Computed values

According to DFT-r2SCAN, a Zn atom (bonded to 4 O; 3.29 Å from the defect) at interstitial H (charge +1; as a hydroxyl; nearest metals Zn at 2.4 Å, Zn at 2.5 Å, In at 2.7 Å, In at 2.7 Å and Zn at 3.0 Å) in amorphous indium zinc oxide with an atomic In:Zn ratio of 1:2 (remark: not checked against measurements; a learned potential made the glass; without the cell's charged background, about 0.2 eV higher per unit of positive charge; with the core hole its sign may differ) has an initial-state Zn 1s binding-energy shift (relative to its element's mean in the defect-free film) of -0.10 eV and an initial-state Zn 1s binding-energy shift (relative to the same atom without the defect) of 0.08 eV.
At the DFT-r2SCAN level, a Zn atom (bonded to 4 O; 3.62 Å from the defect) at interstitial H (charge -1; as H on metal; nearest metals Zn at 1.6 Å, Zn at 1.9 Å, Zn at 2.1 Å, Zn at 3.0 Å and Zn at 3.1 Å) in amorphous indium zinc oxide with an atomic In:Zn ratio of 1:5 (remark: not checked against measurements; a learned potential made the glass; usually not the lowest form at this charge; without the cell's charged background, about 0.2 eV higher per unit of positive charge; with the core hole its sign may differ) shows an initial-state Zn 1s binding-energy shift (relative to its element's mean in the defect-free film) of 0.27 eV and an initial-state Zn 1s binding-energy shift (relative to the same atom without the defect) of -0.06 eV.
At the DFT-r2SCAN level, a Zn atom (bonded to 4 O; 3.94 Å from the defect) at interstitial H (charge -1; as H on metal; nearest metals Zn at 1.6 Å, Zn at 2.0 Å, Zn at 3.2 Å, Ga at 3.2 Å and Zn at 3.5 Å) in amorphous Ga-Zn oxide (Ga:Zn = 1:1) (remark: not checked against measurements; a learned potential made the glass; usually not the lowest form at this charge; without the cell's charged background, about 0.2 eV higher per unit of positive charge; with the core hole its sign may differ) shows an initial-state Zn 1s binding-energy shift (relative to its element's mean in the defect-free film) of -0.20 eV and an initial-state Zn 1s binding-energy shift (relative to the same atom without the defect) of -0.23 eV.
At the DFT-r2SCAN level, a Zn atom (bonded to 4 O; 3.61 Å from the defect) at an O vacancy (charge +2; the missing O was bonded to 1 Ga and 3 Zn; nearest metals Zn at 2.3 Å, Zn at 2.4 Å, Zn at 2.7 Å, Ga at 3.0 Å and Ga at 3.5 Å) in amorphous gallium zinc oxide with an atomic Ga:Zn ratio of 1:2 (remark: not checked against measurements; a learned potential made the glass; without the cell's charged background, about 0.2 eV higher per unit of positive charge; with the core hole its sign may differ) shows an initial-state Zn 1s binding-energy shift (relative to its element's mean in the defect-free film) of 0.31 eV and an initial-state Zn 1s binding-energy shift (relative to the same atom without the defect) of 0.01 eV.